Simulation summary

We ran r2SCAN+rVV10 on Hg·NH$_3$ (space group No. 39) and found that its formation energy is -0.25 eV/atom.
We ran DFT (r2SCAN) on Y$_6$SiP$_2$Se$_3$ (space group No. 12) and found that its mean Bader basin volume (Y) is 15.7 Å³, its mean Bader basin volume (Si) is 33.2 Å³, its mean Bader basin volume (P) is 31.1 Å³ and its mean Bader basin volume (Se) is 32.5 Å³.
We ran r2SCAN+rVV10 on Y$_4$BiTe$_3$ (space group No. 65) and found that its colour CIELAB (L*) is 54, its colour CIELAB (a*) is -2, its colour CIELAB (b*) is -8 and its colour CIELAB (C*) is 8.
When Cs3MoReO8 (space group R3m) is calculated with DFT (r2SCAN), the mean Bader charge (Cs) is 0.90 e, the mean Bader charge (Mo) is 2.65 e, the mean Bader charge (Re) is 2.91 e and the mean Bader charge (O) is -1.03 e.
We ran DFT (r2SCAN) on Hf12InAl3 (space group P4/mmm) and found that its reflectance (450 nm) is 54 %, its reflectance (550 nm) is 61 %, its reflectance (633 nm) is 60 % and its reflectance (650 nm) is 58 %.
When LaRh$_2$Pd$_3$ (space group No. 65) is calculated with DFT (r2SCAN), the field gradient Vzz (La) is 9.02 ×10²¹ V/m², the field gradient's asymmetry (La) is 0.21, the quadrupole coupling size (La) is 44.9 MHz, the highest NQR line (La) is 9.59 MHz, the field gradient Vzz (Rh) is -2.50 ×10²¹ V/m² and the field gradient's asymmetry (Rh) is 0.82.
When Na2AgIrF8 (space group P2/m) is calculated with DFT (r2SCAN), the hole mass (along a) is 30 m_e.
We ran DFT (r2SCAN) on TiNbZn (space group P4/nmm) and found that its permittivity at 633 nm (ε1) is -9.5 and its permittivity at 633 nm (ε2) is 23.
When Li$_3$FeN$_2$ (lithium iron nitride) (space group No. 72) is calculated with DFT (r2SCAN), the hole mass (along c) is 3.1 m_e, the hole mass (along b) is 4.2 m_e and the hole mass (along a) is 5.0 m_e.
When VWMo$_2$ (space group No. 123) is calculated with DFT (r2SCAN), the volume is 15.1 Å³/atom.
When KAuF$_6$ (potassium hexafluoroaurate) (space group No. 166) is calculated with r2SCAN + SOC, the valence spin splitting is 0.00 meV, the valence spin splitting coefficient α is 0.00 eV Å, the conduction spin splitting is 0.00 meV and the conduction spin splitting coefficient α is 0.00 eV Å.
When Nb$_4$GaC$_2$ (space group No. 63) is calculated with DFT (r2SCAN), the formation energy is -0.59 eV/atom.
When InPO4·2H2O (space group P21/c) is calculated with r2SCAN + SOC, the valence spin splitting is 0.00 meV, the valence spin splitting coefficient α is 0.00 eV Å, the conduction spin splitting is 0.00 meV and the conduction spin splitting coefficient α is 0.00 eV Å.
When perovskite lanthanum scandate is calculated with DFT (r2SCAN), the elastic constant (C11) is 259 GPa, the elastic constant (C12) is 105 GPa, the elastic constant (C13) is 122 GPa, the elastic constant (C22) is 269 GPa, the elastic constant (C23) is 116 GPa and the elastic constant (C33) is 294 GPa.
We ran DFT (r2SCAN) on Fe$_2$Ga (space group No. 189) and found that its interband ε2 (0.5 eV) is 59, its interband ε2 (0.75 eV) is 34, its interband ε2 (1 eV) is 29, its interband ε2 (1.25 eV) is 22, its interband ε2 (1.5 eV) is 20 and its interband ε2 (2 eV) is 17.
We ran r2SCAN+U on MoF3 (space group Pm-3m) and found that its field gradient Vzz (Mo) is 0.00 ×10²¹ V/m², its field gradient Vzz (F) is 13.6 ×10²¹ V/m² and its field gradient's asymmetry (F) is 0.00.